DFT results

| Crystal | Symmetry | Method | Result |
|---|---|---|---|
| Ag3CsF6 | P1, triclinic | r²SCAN | electron mass (along [101]) 0.31 m_e; electron mass (at 7° from [011]) 6.4 m_e; electron mass (at 6° from [110]) 7.4 m_e |
| Y2MgNi2 | P4/mbm | r²SCAN | shear modulus 28.5 GPa; Young's modulus 75.8 GPa; Poisson ratio 0.33; density 5.25 g/cm³; hydrostatic bulk modulus 73.7 GPa; universal anisotropy index 0.63 |
| AuPd2Ca2 | C2/c, monoclinic | r²SCAN | reflectance (450 nm) 48 %; reflectance (550 nm) 48 %; reflectance (633 nm) 54 %; reflectance (650 nm) 55 % |
| Rh5TaTi4 | P4/mmm, tetragonal | r²SCAN | states at the Fermi level per eV per atom of its element (Ti 3d) 0.98; states at the Fermi level per eV per atom of its element (Ta 5d) 0.57; states at the Fermi level per eV per atom of its element (Rh 4d) 0.34 |
| ordered Hf0.5Ti1.5Ru | P4/mmm, tetragonal | r²SCAN | states at the Fermi level per eV per atom of its element (Hf 5d) 0.76; states at the Fermi level per eV per atom of its element (Ti 3d) 0.71; states at the Fermi level per eV per atom of its element (Ru 4d) 0.18 |
| Ca4Ta2O9 | P21/c | r²SCAN | mean Bader charge (Ca) 1.60 e; mean Bader charge (Ta) 2.98 e; mean Bader charge (O) -1.37 e |
| UAc2NaS6 | R3, rhombohedral | r2SCAN+rVV10 | electrons per atom (filled shells, Ac 6d) 1.6; electrons per atom (filled shells, Ac 5f) 0.5; band centre from the valence band top (filled shells, Ac 5f) -3.02 eV; electrons per atom (filled shells, U 6d) 2.7; electrons per atom (filled shells, U 5f) 2.8; band centre from the valence band top (filled shells, U 5f) -0.93 eV |
| K2O2Cl | I4/mmm, tetragonal | HSE06 | calculated band gap 2.53 eV |